Simulation summary

[PBE+D4] arsenic trioxide (As₂O₃) (Fdd2, #43): hole effective mass (harmonic mean over directions) = 1.314 m0